Calculated properties

Task: estimate the HISS result for ReWCr10 in P-1.
Answer: mean density of states in a window of roughly ±0.4 eV centred on E$_F$ 0.423 states/eV per atom

Q: What does r2SCAN give for Au1 Ru1 Sc2 in Pm$\bar{3}$m?
A: The mean density of states in a window of roughly ±0.4 eV centred on E$_F$ is 0.502 states/eV per atom.

Task: estimate the PBEsol result for Sc3FeS6 in R-3.
Answer: mean density of states in a window of roughly ±0.4 eV centred on E$_F$ 0.385 states/eV per atom, degree of spin polarisation around E$_F$ -86.28 %, Hill-averaged shear modulus G$_H$ 25.18 GPa, Hill Young's modulus E$_H$ 68.45 GPa, elastic modulus C$_{11}$ 105.0 GPa and elastic modulus C$_{12}$ 54.53 GPa

Task: estimate the rev-vdW-DF2 result for S2 Se2 Sn3 Te2 in P3m1 (ordering with P3m1 symmetry, 0% of pairs unlike).
Answer: mean density of states in a window of roughly ±0.4 eV centred on E$_F$ 0.327 states/eV per atom and configurational energy relative to the ordered P3m1 structure containing 33% unlike pairs -4.412 meV per atom